First-principles data

Within rev-vdW-DF2, In$_{3}$Pt$_{2}$RhMg$_{3}$ (P31m) is found to have a density of electronic states g(E) within roughly 0.4 eV on either side of the Fermi level of 0.433 states/eV per atom.

Within rev-vdW-DF2, neutral Sn on the Ag site (site 2 of 2) in SnAg$_{2}$Sb (P2$_{1}$/m) (32 atoms/cell) is found to have a density of electronic states g(E) within roughly 0.4 eV on either side of the Fermi level of 0.386 states/eV per atom.

A neutral vacant N site (site 3 of 3) in Ti$_{8}$N$_{4}$O (P$\bar{4}$m2) (26 atoms/cell) was studied in r2SCAN meta-GGA, where its density of electronic states g(E) within roughly 0.4 eV on either side of the Fermi level equals 0.605 states/eV per atom.

ZrIrSi (Pnma) was studied in DFT (PBEsol), where its density of electronic states g(E) within roughly 0.4 eV on either side of the Fermi level equals 0.531 states/eV per atom.

Within HSE06 hybrid DFT, Ga substituting for Zn (site 1 of 2) in Zn$_{2}$Rh$_{4}$TiMg (P4/mmm) (1/8 substitution) is found to have a density of electronic states g(E) within roughly 0.4 eV on either side of the Fermi level of 0.273 states/eV per atom.

Nb3Zn (Pm-3n) was studied in HSE06 hybrid DFT, where its density of electronic states g(E) within roughly 0.4 eV on either side of the Fermi level equals 0.962 states/eV per atom.

Neutral Al on the Ge site in Al$_{2}$Co$_{2}$Ge (P$\bar{3}$m1) (30 atoms/cell) was studied in DFT-LDA, where its density of electronic states g(E) within roughly 0.4 eV on either side of the Fermi level equals 0.642 states/eV per atom.

O substituting for S in 2H-tantalum disulphide (P6$_{3}$/mmc) (1/16 substitution) was studied in HSE06+D3(BJ) (remark: doubtful: the cells may differ in a second way, such as a distortion that only some of them made, so their differences needn't come from the stated change), where its density of electronic states g(E) within roughly 0.4 eV on either side of the Fermi level equals 0.447 states/eV per atom.

Li2MgIr (P-43m) was studied in DFT (PBEsol), where its density of electronic states g(E) within roughly 0.4 eV on either side of the Fermi level equals 0.332 states/eV per atom.

Within HSE06 hybrid DFT, Hf substituting for Ti in ZrTiCu (P4/nmm) (1 in 8) is found to have a density of electronic states g(E) within roughly 0.4 eV on either side of the Fermi level of 0.507 states/eV per atom.

Ge substituting for Si in FeMnCaSi$_{2}$ (I$\bar{4}$m2) (10% Ge substitution) was studied in DFT (PBEsol), where its density of electronic states g(E) within roughly 0.4 eV on either side of the Fermi level equals 0.630 states/eV per atom, its DOS spin polarization near E$_{F}$ equals -29.70 %, its net magnetic moment of the simulation cell (spin only) equals 15.04 μ_B and its maximum spin magnetic moment on a single atom equals 2.020 μ_B.

Na2LiAu3 (P63/mmc) was studied in optB88-vdW, where its density of electronic states g(E) within roughly 0.4 eV on either side of the Fermi level equals 0.247 states/eV per atom.